Computed values

Compound, System, Functional, Remark, ¹⁷O NMR quadrupolar coupling parameter C_Q [MHz], Electric-field-gradient (EFG) asymmetry η
amorphous In-Ga-Zn-O (In:Ga:Zn = 4:2:3), "O atom (neighbours Ga at 1.86 Å (which has 4 O), Ga at 1.94 Å (6 O), Zn at 1.98 Å (4 O), In at 2.40 Å (6 O); 3.49 Å from the defect) at interstitial H (charge -1; as H on metal; nearest metals Zn at 1.7 Å, In at 2.0 Å, Ga at 2.5 Å, Zn at 3.0 Å and In at 3.1 Å)", DFT (r2SCAN), such values missed their lab check; a learned potential made the glass; usually not the lowest form at this charge; includes a lasting rearrangement of the glass, -2.36, 0.77